Simulation summary

Compound  System  Functional  Remark  Harmonic vibrational wavenumber ν̃ [cm-1]
α-cristobalite SiO2(101) with 4.9 single silanols per nm²  band of the bend of OH bonded to Hf and Si (one mode per cell) at the reacting site before the step O-HfCl3* + MeOH → O-HfCl2(OMe)* + HCl (earlier: HfCl4 binds at O-H and loses Cl as HCl), 1.6 nm² cell  PBEsol  such values missed their lab check in r2SCAN+rVV10  1142